Computed values

Zn3N2 (space group Ia-3), holes
functional: HSE06 + SOC
Seebeck coefficient at 900 K and a carrier concentration of 1e+18 cm⁻³: 570 uV/K
Seebeck coefficient at 900 K and a carrier concentration of 1e+19 cm⁻³: 566 uV/K
Seebeck coefficient at 900 K and a carrier concentration of 1e+20 cm⁻³: 371 uV/K
Seebeck coefficient at 900 K and a carrier concentration of 1e+21 cm⁻³: 179 uV/K

AlGaBaSe4 (space group P4/nbm, tetragonal), mobile electrons
functional: r2SCAN + SOC
Seebeck coefficient at 900 K and a carrier concentration of 1e+18 cm⁻³: -511 uV/K
Seebeck coefficient at 900 K and a carrier concentration of 1e+19 cm⁻³: -316 uV/K
Seebeck coefficient at 900 K and a carrier concentration of 1e+20 cm⁻³: -148 uV/K

PbGeP2O8 (space group C2/c, monoclinic), holes
functional: HSE06 + SOC
Seebeck coefficient at 900 K and a carrier concentration of 1e+18 cm⁻³: 781 uV/K
Seebeck coefficient at 900 K and a carrier concentration of 1e+19 cm⁻³: 582 uV/K
Seebeck coefficient at 900 K and a carrier concentration of 1e+20 cm⁻³: 384 uV/K
Seebeck coefficient at 900 K and a carrier concentration of 1e+21 cm⁻³: 188 uV/K

Lu(OH)2Cl (space group P21/m), holes
functional: HSE06 + SOC
Seebeck coefficient at 900 K and a carrier concentration of 1e+18 cm⁻³: 768 uV/K
Seebeck coefficient at 900 K and a carrier concentration of 1e+19 cm⁻³: 570 uV/K
Seebeck coefficient at 900 K and a carrier concentration of 1e+20 cm⁻³: 374 uV/K
Seebeck coefficient at 900 K and a carrier concentration of 1e+21 cm⁻³: 194 uV/K

HoOCl (space group P4/nmm, tetragonal), holes
functional: HSE06
Seebeck coefficient at 900 K and a carrier concentration of 1e+18 cm⁻³: 846 uV/K
Seebeck coefficient at 900 K and a carrier concentration of 1e+19 cm⁻³: 648 uV/K
Seebeck coefficient at 900 K and a carrier concentration of 1e+20 cm⁻³: 450 uV/K
Seebeck coefficient at 900 K and a carrier concentration of 1e+21 cm⁻³: 258 uV/K

smithsonite (ZnCO3) (space group R-3c, rhombohedral), mobile electrons
functional: r2SCAN + SOC
Seebeck coefficient at 900 K and a carrier concentration of 1e+18 cm⁻³: -656 uV/K
Seebeck coefficient at 900 K and a carrier concentration of 1e+19 cm⁻³: -458 uV/K
Seebeck coefficient at 900 K and a carrier concentration of 1e+20 cm⁻³: -264 uV/K
Seebeck coefficient at 900 K and a carrier concentration of 1e+21 cm⁻³: -102 uV/K

langasite-type TaAl3Ca3Si2O14, mobile electrons
functional: r2SCAN + SOC
remark: The electrons are so heavy that they may hop rather than move in bands, which the calculation assumes
Seebeck coefficient at 900 K and a carrier concentration of 1e+18 cm⁻³: -801 uV/K
Seebeck coefficient at 900 K and a carrier concentration of 1e+19 cm⁻³: -602 uV/K
Seebeck coefficient at 900 K and a carrier concentration of 1e+20 cm⁻³: -403 uV/K
Seebeck coefficient at 900 K and a carrier concentration of 1e+21 cm⁻³: -198 uV/K

HgCdO2 (space group R-3m), holes
functional: HSE06 + SOC
Seebeck coefficient at 900 K and a carrier concentration of 1e+18 cm⁻³: 838 uV/K
Seebeck coefficient at 900 K and a carrier concentration of 1e+19 cm⁻³: 640 uV/K
Seebeck coefficient at 900 K and a carrier concentration of 1e+20 cm⁻³: 441 uV/K
Seebeck coefficient at 900 K and a carrier concentration of 1e+21 cm⁻³: 244 uV/K

Ba2Sc2O5 (space group Pbam), electrons
functional: r2SCAN + SOC
Seebeck coefficient at 900 K and a carrier concentration of 1e+18 cm⁻³: -678 uV/K
Seebeck coefficient at 900 K and a carrier concentration of 1e+19 cm⁻³: -480 uV/K
Seebeck coefficient at 900 K and a carrier concentration of 1e+20 cm⁻³: -286 uV/K
Seebeck coefficient at 900 K and a carrier concentration of 1e+21 cm⁻³: -113 uV/K

Cu3AsO4 (space group P-43m, cubic), holes
functional: r2SCAN + SOC
remark: The undoped crystal's own electrons and holes change the coefficient by 10 μV/K or more up to 10²¹ per cm³ at 300 K, up to 10²¹ at 600 K and up to 10²¹ at 900 K, and the second set's often at heavier doping and lower temperature too. Those values, of which some even have their sign reversed, hang on the overlap, and on giving electrons and holes the same relaxation time. r2SCAN can close a real gap. HSE06 gives these bands a gap of 0.36 eV
Seebeck coefficient at 900 K and a carrier concentration of 1e+18 cm⁻³: -24 uV/K
Seebeck coefficient at 900 K and a carrier concentration of 1e+19 cm⁻³: -24 uV/K
Seebeck coefficient at 900 K and a carrier concentration of 1e+20 cm⁻³: -23 uV/K
Seebeck coefficient at 900 K and a carrier concentration of 1e+21 cm⁻³: -16 uV/K

Al2Ca3Ge2 (space group Immm, orthorhombic), holes
functional: r2SCAN + SOC
remark: The undoped crystal's own electrons and holes change the coefficient by 10 μV/K or more up to 10²¹ per cm³ at 300 K, up to 10²¹ at 600 K and up to 10²¹ at 900 K, and the second set's often at heavier doping and lower temperature too. Those values, of which some even have their sign reversed, hang on the overlap, and on giving electrons and holes the same relaxation time. r2SCAN can close a real gap. HSE06 gives these bands no gap
Seebeck coefficient at 900 K and a carrier concentration of 1e+18 cm⁻³: -4 uV/K
Seebeck coefficient at 900 K and a carrier concentration of 1e+19 cm⁻³: -4 uV/K
Seebeck coefficient at 900 K and a carrier concentration of 1e+20 cm⁻³: -4 uV/K
Seebeck coefficient at 900 K and a carrier concentration of 1e+21 cm⁻³: -8 uV/K

ordered AgGa0.5Al0.5Se2 (space group I-4, tetragonal), holes
functional: HSE06 + SOC
Seebeck coefficient at 900 K and a carrier concentration of 1e+18 cm⁻³: 720 uV/K
Seebeck coefficient at 900 K and a carrier concentration of 1e+19 cm⁻³: 522 uV/K
Seebeck coefficient at 900 K and a carrier concentration of 1e+20 cm⁻³: 330 uV/K
Seebeck coefficient at 900 K and a carrier concentration of 1e+21 cm⁻³: 162 uV/K

Ta2CdBa3O9 (space group P-3m1, trigonal), mobile electrons
functional: HSE06 + SOC
Seebeck coefficient at 900 K and a carrier concentration of 1e+18 cm⁻³: -737 uV/K
Seebeck coefficient at 900 K and a carrier concentration of 1e+19 cm⁻³: -540 uV/K
Seebeck coefficient at 900 K and a carrier concentration of 1e+20 cm⁻³: -347 uV/K
Seebeck coefficient at 900 K and a carrier concentration of 1e+21 cm⁻³: -181 uV/K

YAG (Al5Y3O12) (space group Ia-3d, cubic), holes
functional: r2SCAN + SOC
Seebeck coefficient at 900 K and a carrier concentration of 1e+18 cm⁻³: 829 uV/K
Seebeck coefficient at 900 K and a carrier concentration of 1e+19 cm⁻³: 631 uV/K
Seebeck coefficient at 900 K and a carrier concentration of 1e+20 cm⁻³: 433 uV/K
Seebeck coefficient at 900 K and a carrier concentration of 1e+21 cm⁻³: 238 uV/K

AlGaBaO4 (space group C2, monoclinic), holes
functional: HSE06 + SOC
Seebeck coefficient at 900 K and a carrier concentration of 1e+18 cm⁻³: 807 uV/K
Seebeck coefficient at 900 K and a carrier concentration of 1e+19 cm⁻³: 609 uV/K
Seebeck coefficient at 900 K and a carrier concentration of 1e+20 cm⁻³: 411 uV/K
Seebeck coefficient at 900 K and a carrier concentration of 1e+21 cm⁻³: 217 uV/K

pyrite-type MgTe2 (space group Pa-3, cubic), mobile electrons
functional: r2SCAN + SOC
remark: The undoped crystal's own electrons and holes change the coefficient by 10 μV/K or more up to 10¹⁸ per cm³ at 900 K, and the second set's often at heavier doping and lower temperature too. Those values hang on the gap, and on giving electrons and holes the same relaxation time. r2SCAN usually makes a gap too narrow. HSE06 gives these bands a gap of 1.73 eV
Seebeck coefficient at 900 K and a carrier concentration of 1e+18 cm⁻³: -660 uV/K
Seebeck coefficient at 900 K and a carrier concentration of 1e+19 cm⁻³: -485 uV/K
Seebeck coefficient at 900 K and a carrier concentration of 1e+20 cm⁻³: -301 uV/K
Seebeck coefficient at 900 K and a carrier concentration of 1e+21 cm⁻³: -166 uV/K

tetragonal TiSrO3, mobile electrons
functional: HSE06 + SOC
Seebeck coefficient at 900 K and a carrier concentration of 1e+18 cm⁻³: -751 uV/K
Seebeck coefficient at 900 K and a carrier concentration of 1e+19 cm⁻³: -553 uV/K
Seebeck coefficient at 900 K and a carrier concentration of 1e+20 cm⁻³: -356 uV/K
Seebeck coefficient at 900 K and a carrier concentration of 1e+21 cm⁻³: -169 uV/K

WMo2Te6 (space group P3m1), holes
functional: r2SCAN + SOC
remark: The undoped crystal's own electrons and holes change the coefficient by 10 μV/K or more up to 10¹⁸ per cm³ at 600 K and up to 10¹⁹ at 900 K, and the second set's often at heavier doping and lower temperature too. Those values hang on the gap, and on giving electrons and holes the same relaxation time. r2SCAN usually makes a gap too narrow. HSE06 gives these bands a gap of 0.87 eV
Seebeck coefficient at 900 K and a carrier concentration of 1e+18 cm⁻³: 70 uV/K
Seebeck coefficient at 900 K and a carrier concentration of 1e+19 cm⁻³: 308 uV/K
Seebeck coefficient at 900 K and a carrier concentration of 1e+20 cm⁻³: 193 uV/K
Seebeck coefficient at 900 K and a carrier concentration of 1e+21 cm⁻³: 129 uV/K

Ca3Ga4O9 (space group Cmm2), holes
functional: r2SCAN + SOC
remark: The holes are so heavy that they may hop rather than move in bands, which the calculation assumes
Seebeck coefficient at 900 K and a carrier concentration of 1e+18 cm⁻³: 784 uV/K
Seebeck coefficient at 900 K and a carrier concentration of 1e+19 cm⁻³: 586 uV/K
Seebeck coefficient at 900 K and a carrier concentration of 1e+20 cm⁻³: 388 uV/K
Seebeck coefficient at 900 K and a carrier concentration of 1e+21 cm⁻³: 194 uV/K

Rb2SiAs2 (space group Ibam, orthorhombic), mobile electrons
functional: r2SCAN + SOC
Seebeck coefficient at 900 K and a carrier concentration of 1e+18 cm⁻³: -724 uV/K
Seebeck coefficient at 900 K and a carrier concentration of 1e+19 cm⁻³: -530 uV/K
Seebeck coefficient at 900 K and a carrier concentration of 1e+20 cm⁻³: -334 uV/K
Seebeck coefficient at 900 K and a carrier concentration of 1e+21 cm⁻³: -152 uV/K

MgSr2TeO6 (space group C2/m, monoclinic), holes
functional: r2SCAN + SOC
Seebeck coefficient at 900 K and a carrier concentration of 1e+18 cm⁻³: 837 uV/K
Seebeck coefficient at 900 K and a carrier concentration of 1e+19 cm⁻³: 638 uV/K
Seebeck coefficient at 900 K and a carrier concentration of 1e+20 cm⁻³: 440 uV/K
Seebeck coefficient at 900 K and a carrier concentration of 1e+21 cm⁻³: 244 uV/K

2H-MoS2 (space group P63/mmc, hexagonal), holes
functional: HSE06 + SOC
Seebeck coefficient at 900 K and a carrier concentration of 1e+18 cm⁻³: 594 uV/K
Seebeck coefficient at 900 K and a carrier concentration of 1e+19 cm⁻³: 397 uV/K
Seebeck coefficient at 900 K and a carrier concentration of 1e+20 cm⁻³: 209 uV/K
Seebeck coefficient at 900 K and a carrier concentration of 1e+21 cm⁻³: 77 uV/K

Ga4SbAs3 (space group P-43m), holes
functional: HSE06 + SOC
Seebeck coefficient at 900 K and a carrier concentration of 1e+18 cm⁻³: 468 uV/K
Seebeck coefficient at 900 K and a carrier concentration of 1e+19 cm⁻³: 389 uV/K
Seebeck coefficient at 900 K and a carrier concentration of 1e+20 cm⁻³: 209 uV/K
Seebeck coefficient at 900 K and a carrier concentration of 1e+21 cm⁻³: 88 uV/K

NiNbTe5 (space group Cmcm, orthorhombic), holes
functional: HSE06 + SOC
Seebeck coefficient at 900 K and a carrier concentration of 1e+18 cm⁻³: 0 uV/K
Seebeck coefficient at 900 K and a carrier concentration of 1e+19 cm⁻³: 0 uV/K
Seebeck coefficient at 900 K and a carrier concentration of 1e+20 cm⁻³: 0 uV/K
Seebeck coefficient at 900 K and a carrier concentration of 1e+21 cm⁻³: -1 uV/K